Compound  Space group  System  Theory  Remark  Result
α-PbO  -  vacancy-mediated oxygen self-diffusion, ion charge: -2, path: the easiest  r²SCAN+rVV10 on a learned potential's paths  -  migration barrier 0.44 eV
C5H4CdN2O5  P2_1/c  -  r²SCAN+rVV10  -  computed layer band gap 3.63 eV
cubic Y2O3  -  oxygen divacancy (Vac_O–Vac_O)  hybrid DFT (HSE06)  -  binding energy (positive if they attract) (Fermi level at the host's own trapped hole's level) -0.97 eV; binding energy (positive if they attract) (Fermi level at mid-gap) -0.52 eV; binding energy (positive if they attract) (Fermi level at the conduction band's bottom) -0.04 eV; binding energy (positive if they attract) (between neutral defects) 0.05 eV
Ta2Se  P4/nmm  neutral vacant selenium site, in the selenium-rich limit  r²SCAN+rVV10  -  formation energy 2.7 eV
La2W3O12  C2/c  -  DFT (r2SCAN)  -  volume 15 Å³/atom
CaHfTi2O7  P-1  Ca vacancy, site 2i at 0.0 0.25 0.01  r²SCAN with HSE06 band edges  -  unpaired electrons (charge +4) 0.00; unpaired electrons (charge +2) 2; unpaired electrons (charge +1) 1; unpaired electrons (charge 0) 0.00; unpaired electrons (charge -2) 0.00
h-BN  -  vacancy–carbon defect pair (Vac_B–C_B)  hybrid DFT (HSE06)  -  net spin moment (charge 0) 2 μB; net spin moment (charge -1) 1 μB; net spin moment (charge -2) 0 μB
V3Ni20B6  Fm-3m  neutral vacant vanadium site, under V-rich growth conditions, 4a site at x = 0, y = 0, z = 0  DFT (r2SCAN)  -  formation energy 2.1 eV
BaMoF6  P-1  (1-10) surface, outermost layer F, subsurface F and F  r²SCAN+U  -  filled surface states above valence top 0.38 eV; tensile surface stress averaged over directions 0.6 N/m
theta-Al2O3  C2/m  N on O's site next to a vacancy of O  hybrid DFT (HSE06)  shallow levels aren't counted  highest stable charge 3 e; lowest stable charge -1 e
AgAuO2  P2_1/c  native oxygen interstitial, in equilibrium with the host's decomposition products  r²SCAN with HSE06 band edges  further charges may be stable  formation energy with Fermi level at valence band top (charge 0) 1.79 eV; formation energy with Fermi level at valence band top (charge -1) 3.63 eV; formation energy with Fermi level at valence band top (charge -2) 5.84 eV
ordered Cd0.5Zn0.5Se  Pmn2_1  (100) surface, outermost layer CdZnSe2, subsurface CdZnSe2, from the bulk band edges  hybrid DFT (HSE06)  -  electron affinity 4.3 eV